ordered Mg0.5Zn0.5Al2O4 [#216] by DFT (r2SCAN) (remark: doubtful: it includes the strain energy of another functional's geometry) -> formation energy per atom -3.1 eV atom⁻¹
AgCuAl2 [P4mm], (110) surface, 6.0 Å film by DFT (LDA) -> surface energy per unit area 1.3 J m-2
VW2N3 [#38] by DFT (r2SCAN) -> lattice parameter a 2.797 Å, b-axis length 2.834 Å, unit cell dimension c 14.63 Å
Si2CGe [#186], N_C center, 1 of 8 replaced by revTPSS -> density of states N(E) averaged over approximately EF ± 0.4 eV 0.209 states/eV per atom
GaAl2PAs2 [#156], (11-20) face, 4.0 Å slab by PET-MAD-S 1.6 (machine-learned potential) -> surface energy per unit area 0.7 J m-2
ordered Cd0.5Zn0.5Te [#156], Vac_Te^0 center (next to 3 Cd and 1 Zn), 36-atom supercell, elemental reference states by MACE-MPA-0 (machine-learned potential) -> energy of formation 2.2 eV
defect chalcopyrite ZnGa2Te4 [I-4] by DFT (PBEsol) (remark: doubtful) -> relative permittivity εr (electronic contribution, averaged over directions) 11.09, mean long-wavelength refractive index 3.330
ordered Si0.5Ge0.5 [#12], Ge_Si^0 center (site 3 of 3), calculated in a cell of 36 atoms by DFT (r2SCAN) -> avg. 1NN radial relaxation around the defect (+ outward, − inward) 0.038 Å, greatest distance moved by any host atom 0.039 Å
NbMoS2Se2 [#187], Mo_Nb^0 center, 24-atom supercell, elemental reference states by PET-OMAD-S (machine-learned potential) (remark: doubtful: it includes the strain energy of another functional's geometry) -> energy of formation 0.5 eV
Ga3Al3P2As4 [#156], Vac_P^0 center (next to 1 Al and 3 Ga), 36-atom supercell, elemental reference states by DFT (PBEsol) (remark: doubtful) -> energy of formation 3.4 eV
ordered Sn0.5Ge0.25Si0.25O2 [#65], Vac_O^0 center (next to 1 Ge and 2 Sn), 24-atom supercell, elemental reference states by AM05 (remark: doubtful: it includes the strain energy of another functional's geometry) -> energy of formation 3.5 eV
HfTiSi2 [P21/m], (010) surface, 3.7 Å film by DFT (r2SCAN) -> surface energy per unit area 2.0 J m-2
KRbHg7 [#156] by DFT (PBEsol) -> D_calc 9.966 g/cm3, average distance from each atom to its closest neighbor 3.124 Å, unit cell dimension c 6.435 Å, average nearest-neighbor distance around Rb (CN = 18) 3.824 Å, average nearest-neighbor distance around K (CN = 18) 3.818 Å
LuZrPt3Au [#8] by DFT (PBE) -> formation energy per atom -0.9 eV atom⁻¹
HfPtSi [#216], (110) face, 8.6 Å slab by DFT (PBE) -> average distance from each atom to its closest neighbor 2.548 Å, slab thickness d between the centres of the outermost atoms 6.575 Å, shortest interatomic distance d_min 2.457 Å
RbNaF2 [P4/mmm], (110) surface, 13.2 Å film by DFT (r2SCAN) -> computed minimum direct band gap 5.347 eV
In2BSb3 [#44], (100) face, 8.4 Å slab by DFT (PBEsol) -> IP 4.5 eV
ordered In0.75Ga0.25Bi [#121], (001) face, 9.8 Å slab by DFT (PBEsol) -> average distance from each atom to its closest neighbor 2.957 Å, slab thickness d between the centres of the outermost atoms 8.405 Å, shortest interatomic distance d_min 2.884 Å
ordered AlTe0.25Se0.5S0.25 [#156], Vac_S^0 center, 32-atom supercell, elemental reference states by DFT (LDA) (remark: doubtful: it includes the strain energy of another functional's geometry) -> energy of formation 4.2 eV
BiTeI [P63mc] by r2SCAN+D3(BJ) -> lattice parameter a 4.361 Å, unit cell dimension c 14.07 Å
ordered Mg0.5Zn0.5O [#166], (11-20) face, 6.0 Å slab by DFT (PBEsol) -> surface energy per unit area 1.9 J m-2
MgZn [Pmmn], (100) surface, 6.2 Å film by DFT (PBEsol) -> surface energy per unit area 1.0 J m-2
CSi2 [C2/m], (010) surface, 9.7 Å film by DFT (PBE) -> density of states N(E) averaged over approximately EF ± 0.2 eV 0.234 states/eV per atom
rocksalt CdS, (001) face, 8.1 Å slab by vdW-DF2 -> surface energy per unit area 0.5 J m-2